Calculated properties

With GGA-PBEsol, we obtain for Lu3Ir in Pnma (after r2SCAN structural relaxation, unit cell with c < a < b) a ballistic conductance per area (across the (001) plane) of 0.289 ×10¹⁵ S/m², a ballistic conductance per area (across the (100) plane) of 0.267 ×10¹⁵ S/m², a ballistic conductance per area (across the (010) plane) of 0.275 ×10¹⁵ S/m², a ballistic conductance per area (across the (110) plane) of 0.270 ×10¹⁵ S/m², a ballistic conductance per area (across the (101) plane) of 0.271 ×10¹⁵ S/m² and a ballistic conductance per area (across the (011) plane) of 0.285 ×10¹⁵ S/m².

With r2SCAN ΔSCF on r2SCAN+rVV10 geometries, we obtain for a C atom (bonded to O and Ru, and to 3 Ru of the surface; one of 3 alike) of intact adsorbed tricarbonyl(1,3-cyclohexadiene)ruthenium on adsorbate-free Ru(0001) (surface coverage 0.99 nm⁻²) (remark: its lab check passed, but had no case like this; at best metastable, as a reacted form is lower) a core-level C 1s binding energy (from the Fermi level, calibrated to one measured line) of 285.38 eV.

Calculations on a C vacancy near the SiO2/4H-SiC interface, with SiO2 on both polar faces (4H-SiC(000-1) C face against SiO2, interface 2, 0.6 Å into the 4H-SiC, 4 Si nearest neighbours) with r²SCAN (remark: one site in one model; shallow levels aren't counted; the defect moves or rebonds away from this site) yield a stable charge with the Fermi level at the VBM of 4H-SiC of 2 e and a stable charge with the Fermi level at the CBM of 4H-SiC of -1 e.

With scalar-relativistic r2SCAN, we obtain for an isolated pair of neutral Mo and Pd atoms (lowest electronic state found, spin-unrestricted) a net number of unpaired spins (1.5 Å apart) of 2, a net number of unpaired spins (1.6 Å apart) of 4 and a net number of unpaired spins (1.8 Å apart) of 4.